DFT results

AM05 predicts that Al substituting for Co in Ta2Co in I4/mcm (1 in 8) (remark: doubtful: it includes the strain energy of another functional's geometry) has a substitution energy of 0.88 eV.

MACE-MPA-0 (machine-learned potential) gives carbon incorporated on the selenium sublattice (CSe) in alpha-germanium monoselenide in No. 62 (sublattice concentration 1/16) (remark: doubtful: it includes the strain energy of another functional's geometry) a substitution energy of 3.79 eV.

DFT-HSE06 predicts that potassium incorporated on the strontium sublattice (KSr) in distorted perovskite strontium hafnium sulfide (sublattice concentration 1/8) (remark: doubtful: it includes the strain energy of another functional's geometry) has a substitution energy of 4.15 eV.

DFT-HSE06 predicts that tin incorporated on the germanium sublattice (SnGe) in ZnCdGeO$_{4}$ in No. 24 (sublattice concentration 1/4) (remark: doubtful: it includes the strain energy of another functional's geometry) has a substitution energy of 1.37 eV.

DFT-r2SCAN gives Pb substituting for Sb (site 3 of 3) in La4Ni3Sb8 in Fmm2 (1 in 16) a substitution energy of 1.02 eV.

MACE-MPA-0 (machine-learned potential) gives Si substituting for As in Al4N2PAs in P3m1 (1 in 4) a substitution energy of 0.93 eV.

DFT-PBEsol gives sodium incorporated on the strontium sublattice (NaSr) in RhScSr$_{3}$O$_{6}$ in No. 167 (sublattice concentration 1/12) a substitution energy of 3.31 eV.

r2SCAN+rVV10 gives N substituting for O (site 3 of 3) in Rb2LiAsO4 in Cmc21 (1 in 24) (remark: doubtful: the cell isn't fully relaxed) a substitution energy of 4.96 eV.